| Compound | Symmetry | Case | Theory | Remark | Result |
|---|---|---|---|---|---|
| KHgCl3 | Pm-3m | - | PET-MAD-S 1.6 (machine-learned potential) | - | V/N 29.2 Å^3/atom |
| Hf2PtSi2 | C2/m | - | PET-OMat-S (machine-learned potential) | - | lowest optical phonon frequency at Γ (imaginary shown as negative) 74.36 cm⁻¹ |
| C2H6Zn | P2_1/c | pressurized to 8 GPa | mTASK | - | orientationally averaged effective hole mass (harmonic average) 1.425 m_e |
| Ta3Hf2W3 | Immm | - | HISS | - | calculated energy band gap 0.00 eV |
| ZnAsP | P3m1 | - | DFT-PBEsol | without LO-TO splitting | highest-frequency Γ mode without LO–TO splitting 289 cm⁻¹ |
| RuB | P-6m2 | pressurized to 3 GPa | DFT-PBEsol | - | density of states N(E) averaged over approximately E_F ± 0.2 eV 0.265 states/eV per atom; average electron speed at the Fermi level 6.803 10⁵ m/s |
| Fe2Pd5Ni3 | C2/m | - | MACE-MPA-0 (machine-learned potential) | - | ΔE_f -0.02 eV atom⁻¹ |
| HfTeSe4 | P2/m | - | rVV10 | - | calculated energy band gap 0.68 eV |
| TaNiGe | P-62m | - | DFT-r2SCAN | - | theoretical density 12.28 g/cm3; mean NN distance 2.477 Å; unit-cell edge length a 6.265 Å; c lattice constant 3.728 Å; minimum Ni–neighbor distance d_min 2.396 Å |
| Co2PtPdSi2 | P-4m2 | - | PET-OMat-S (machine-learned potential) | - | Voigt–Reuss–Hill shear modulus 59.89 GPa; Hill-averaged Young's modulus 161.5 GPa; single-crystal elastic constant C11 253.4 GPa; single-crystal elastic constant C12 169.6 GPa; single-crystal elastic constant C13 109.6 GPa; single-crystal elastic constant C33 314.1 GPa |
| La2Sc6SbAs7 | Imm2 | lattice parameters set to Y2Sc6SbAs7 values | DFT-r2SCAN | - | calculated energy band gap 0.00 eV |
| BeGa2SiN4 | I-42m | - | PET-OMat-S (machine-learned potential) | - | ΔE_f -0.85 eV atom⁻¹ |
| Ni7Ge | P-6m2 | +2.4% biaxial strain in the (0001) plane | rVV10 | - | magnetic moment 0.35 μB/atom |
| YCl3 | P6_3/m | - | DFT-PBEsol | - | B_0 39 GPa |
| Mg3PdAu5Zn3 | Imm2 | +1% uniaxial strain along [100] | DFT-r2SCAN | - | longest Pd–X distance (X = first-shell neighbor) 2.755 Å; average strain perpendicular to the loading direction -0.397 % |
| Sr2YBiO2Te3 | Cm | - | DFT-PBEsol | - | ΔE_f -1.82 eV atom⁻¹ |
| Fr9SbAs2 | Immm | - | DFT-HSE06 | - | calculated E_g^dir 0.622 eV |
| SnAu2SbBi2 | Cm | pressurized to 3 GPa | DFT-PBEsol | doubtful: the k-mesh, or the interpolation on it, may be too coarse | density of states N(E) averaged over approximately E_F ± 0.2 eV 0.345 states/eV per atom |
| NaAgCo2O3 | C2/c | - | PBE+U | - | magnetic moment 0.00 μB/atom |
| CdAsP | C2 | - | DFT-HSE06 | - | density of states N(E) averaged over approximately E_F ± 0.2 eV 0.243 states/eV per atom |
| WMoO6 | - | 2D sheet | PBE0@PBE | - | calculated energy band gap 3.59 eV |
| Th4N2Sb2SO | C222 | - | DFT-r2SCAN | - | electron band mass 0.40 m_e |
| Co3Ru3Al5Ge | Cmm2 | - | DFT (LDA) | - | density of states N(E) averaged over approximately E_F ± 0.4 eV 0.550 states/eV per atom |
| wolframite-type GaTaO4 | - | +3% (001) biaxial strain, out-of-plane dimension fixed | HSE06+BSE | - | real part of the complex refractive index at 589 nm with excitonic effects 2.281 |